TiNb$_4$Al (space group P2$_1$/m)
functional: DFT-r2SCAN
absorptive part of the interband relative permittivity at 0.5 eV: 119
absorptive part of the interband relative permittivity at 0.75 eV: 77
absorptive part of the interband relative permittivity at 1 eV: 56
absorptive part of the interband relative permittivity at 1.25 eV: 43
absorptive part of the interband relative permittivity at 1.5 eV: 35
absorptive part of the interband relative permittivity at 2 eV: 23

AgZn$_2$Ga$_8$ (space group C2/m)
functional: DFT-r2SCAN
absorptive part of the interband relative permittivity at 3 eV: 14
absorptive part of the interband relative permittivity at 5 eV: 3.0

Sr$_2$Pd$_4$InSn$_3$ (space group P$\bar{4}$m2)
functional: DFT-r2SCAN
absorptive part of the interband relative permittivity at 0.5 eV: 71
absorptive part of the interband relative permittivity at 0.75 eV: 48
absorptive part of the interband relative permittivity at 1 eV: 30
absorptive part of the interband relative permittivity at 1.25 eV: 21
absorptive part of the interband relative permittivity at 1.5 eV: 18
absorptive part of the interband relative permittivity at 2 eV: 9.1

Lu$_3$PtAl$_3$Si$_2$ (space group P$\bar{6}$2m)
functional: DFT-r2SCAN
absorptive part of the interband relative permittivity at 0.5 eV: 35
absorptive part of the interband relative permittivity at 0.75 eV: 12
absorptive part of the interband relative permittivity at 1 eV: 13
absorptive part of the interband relative permittivity at 1.25 eV: 16
absorptive part of the interband relative permittivity at 1.5 eV: 19
absorptive part of the interband relative permittivity at 2 eV: 23

PdAuAl$_4$ (space group P4/mmm)
functional: DFT-r2SCAN
absorptive part of the interband relative permittivity at 3 eV: 8.2
absorptive part of the interband relative permittivity at 5 eV: 5.5

PtInGe (space group R$\bar{3}$m)
functional: DFT-r2SCAN
absorptive part of the interband relative permittivity at 0.5 eV: 48
absorptive part of the interband relative permittivity at 0.75 eV: 32
absorptive part of the interband relative permittivity at 1 eV: 26
absorptive part of the interband relative permittivity at 1.25 eV: 24
absorptive part of the interband relative permittivity at 1.5 eV: 18
absorptive part of the interband relative permittivity at 2 eV: 13

ScRhIrZn (space group F$\bar{4}$3m)
functional: DFT-r2SCAN
absorptive part of the interband relative permittivity at 0.5 eV: 51
absorptive part of the interband relative permittivity at 0.75 eV: 18
absorptive part of the interband relative permittivity at 1 eV: 13
absorptive part of the interband relative permittivity at 1.25 eV: 18
absorptive part of the interband relative permittivity at 1.5 eV: 24
absorptive part of the interband relative permittivity at 2 eV: 16

La$_2$Ir$_4$CuSn$_3$ (space group P$\bar{4}$m2)
functional: DFT-r2SCAN
absorptive part of the interband relative permittivity at 0.5 eV: 55
absorptive part of the interband relative permittivity at 0.75 eV: 34
absorptive part of the interband relative permittivity at 1 eV: 24
absorptive part of the interband relative permittivity at 1.25 eV: 31
absorptive part of the interband relative permittivity at 1.5 eV: 28
absorptive part of the interband relative permittivity at 2 eV: 17

YMg$_3$Au$_4$ (space group P4/mmm)
functional: DFT-r2SCAN
absorptive part of the interband relative permittivity at 0.5 eV: 95
absorptive part of the interband relative permittivity at 0.75 eV: 40
absorptive part of the interband relative permittivity at 1 eV: 27
absorptive part of the interband relative permittivity at 1.25 eV: 21
absorptive part of the interband relative permittivity at 1.5 eV: 20
absorptive part of the interband relative permittivity at 2 eV: 8.3

Ca$_2$CoZnN (space group P4/mmm)
functional: DFT-r2SCAN
absorptive part of the interband relative permittivity at 3 eV: 8.1
absorptive part of the interband relative permittivity at 5 eV: 4.9

IrPtCu$_2$ (space group R$\bar{3}$m)
functional: DFT-r2SCAN
absorptive part of the interband relative permittivity at 3 eV: 12
absorptive part of the interband relative permittivity at 5 eV: 5.5

CaLa2Al (space group P4/mmm)
functional: DFT-r2SCAN
absorptive part of the interband relative permittivity at 3 eV: 8.9
absorptive part of the interband relative permittivity at 5 eV: 3.5

BiNi$_2$Te$_3$ (space group P$\bar{3}$m1)
functional: r2SCAN+rVV10
absorptive part of the interband relative permittivity at 0.5 eV: 87
absorptive part of the interband relative permittivity at 0.75 eV: 52
absorptive part of the interband relative permittivity at 1 eV: 45
absorptive part of the interband relative permittivity at 1.25 eV: 30
absorptive part of the interband relative permittivity at 1.5 eV: 25
absorptive part of the interband relative permittivity at 2 eV: 20

Sc$_6$Ti$_7$Ni$_{16}$ (space group Fm$\bar{3}$m)
functional: DFT-r2SCAN
absorptive part of the interband relative permittivity at 3 eV: 17
absorptive part of the interband relative permittivity at 5 eV: 7.7

Zr$_5$Sn$_3$Sb (space group P6$_3$/mcm)
functional: DFT-r2SCAN
absorptive part of the interband relative permittivity at 0.5 eV: 43
absorptive part of the interband relative permittivity at 0.75 eV: 40
absorptive part of the interband relative permittivity at 1 eV: 33
absorptive part of the interband relative permittivity at 1.25 eV: 26
absorptive part of the interband relative permittivity at 1.5 eV: 22
absorptive part of the interband relative permittivity at 2 eV: 17

YIrSn (space group P$\bar{6}$2m)
functional: DFT-r2SCAN
absorptive part of the interband relative permittivity at 0.5 eV: 60
absorptive part of the interband relative permittivity at 0.75 eV: 22
absorptive part of the interband relative permittivity at 1 eV: 16
absorptive part of the interband relative permittivity at 1.25 eV: 16
absorptive part of the interband relative permittivity at 1.5 eV: 16
absorptive part of the interband relative permittivity at 2 eV: 13

Sc$_6$AsSe$_5$ (space group C2/m)
functional: DFT-r2SCAN
absorptive part of the interband relative permittivity at 3 eV: 3.2
absorptive part of the interband relative permittivity at 5 eV: 9.0

BaZn$_3$Sb$_3$ (space group P6$_3$/m)
functional: r2SCAN+rVV10
absorptive part of the interband relative permittivity at 3 eV: 15
absorptive part of the interband relative permittivity at 5 eV: 7.4

ScNiIrAl (space group F$\bar{4}$3m)
functional: DFT-r2SCAN
absorptive part of the interband relative permittivity at 0.5 eV: 38
absorptive part of the interband relative permittivity at 0.75 eV: 53
absorptive part of the interband relative permittivity at 1 eV: 30
absorptive part of the interband relative permittivity at 1.25 eV: 16
absorptive part of the interband relative permittivity at 1.5 eV: 12
absorptive part of the interband relative permittivity at 2 eV: 8.8

BaSr$_2$CaIn$_4$ (space group R$\bar{3}$m)
functional: DFT-r2SCAN
absorptive part of the interband relative permittivity at 0.5 eV: 57
absorptive part of the interband relative permittivity at 0.75 eV: 23
absorptive part of the interband relative permittivity at 1 eV: 17
absorptive part of the interband relative permittivity at 1.25 eV: 20
absorptive part of the interband relative permittivity at 1.5 eV: 20
absorptive part of the interband relative permittivity at 2 eV: 12

Ca$_2$NiGe$_3$ (space group Fmmm)
functional: DFT-r2SCAN
absorptive part of the interband relative permittivity at 0.5 eV: 35
absorptive part of the interband relative permittivity at 0.75 eV: 33
absorptive part of the interband relative permittivity at 1 eV: 14
absorptive part of the interband relative permittivity at 1.25 eV: 9.1
absorptive part of the interband relative permittivity at 1.5 eV: 9.1
absorptive part of the interband relative permittivity at 2 eV: 13

cubic Pd6AuTe (palladium gold telluride) (space group Fm-3m, no. 225)
functional: DFT-r2SCAN
absorptive part of the interband relative permittivity at 3 eV: 14
absorptive part of the interband relative permittivity at 5 eV: 4.7

Y$_6$NiS$_5$ (space group C2/m)
functional: DFT-r2SCAN
absorptive part of the interband relative permittivity at 3 eV: 5.0
absorptive part of the interband relative permittivity at 5 eV: 5.5

La$_3$Cu$_3$Ga$_2$ (space group Cmcm)
functional: DFT-r2SCAN
absorptive part of the interband relative permittivity at 3 eV: 8.6
absorptive part of the interband relative permittivity at 5 eV: 7.9